Computed values

[r2SCAN+D4] AgCuI2 [P-4m2]: minimum VB1–VB2 splitting over states near the VBM = 0.00 eV, mh* along the lightest direction = 1.43 mₑ, mh* along the heaviest direction = 11.34 mₑ, vertical energy spacing from the valence band edge to the next band below = 0.00 eV, largest effective mass of either carrier type along any direction = 11.34 mₑ, max(m*_DOS,e, m*_DOS,h) = 3.29 mₑ